Calculated properties

Calculations on MnSi2 [Fm-3m, no. 225] with PET-OMat-S (machine-learned potential) yield a bulk modulus B of 133 GPa.